Calculated properties

r2SCAN+rVV10 run on Sc2ClF5 (Cmmm) finished: formation enthalpy = -3.96 eV atom⁻¹
r2SCAN+rVV10 run on orthorhombic CrCsICl2 (Cmcm) finished: formation enthalpy = -1.62 eV atom⁻¹
r2SCAN+D4 run on triclinic SbPO2F6 (P-1) finished: formation enthalpy = -2.49 eV atom⁻¹
r²SCAN run on trigonal Cu2OsZr2Sc (P-3m1) finished: formation enthalpy = -0.35 eV atom⁻¹